Calculated properties

LAK on r²SCAN geometries predicts that MgZnO2 (Pmc21) with W replacing 6.25% of the Zn atoms, i.e. 1.3×10²¹ W atoms per cm³ (ordered alloy, periodic array of neutral dopants, at the undoped r2SCAN lattice, site symmetry 1, no spin-orbit coupling) (remark: not checked against measurements; another form is close in energy, and other methods may prefer it) has a mean energy of the second-lowest minority-spin W d level in the conduction band above the valence band edge of 5.61 eV, a minimum of the second-lowest minority-spin W d-derived conduction-band level relative to the valence band maximum of 5.06 eV, a top of the second-lowest minority-channel W d-like state in the conduction band above the VB edge of 5.99 eV, an occupancy of the second-lowest spin-minority W d band inside the conduction band of 0.0 % and a W projection of the second-lowest W d level in the minority-spin conduction band of 42 %.